| Compound | Symmetry | System | Functional | Bader charge of Ge (ground state) [e] | Change in the Bader charge of Ge (from the perfect crystal) [e] |
|---|---|---|---|---|---|
| diamond-cubic Ge | Fd-3m | Sn on Ge's site next to interstitial Li, at the measured lattice, charge +1, atom: Ge with 3 Ge at 2.43 to 2.47 Å, 1 Li at 2.56 Å and 1 Sn at 2.63 Å, 2.6 Å from the defect | DFT (r2SCAN) | -0.23 | -0.23 |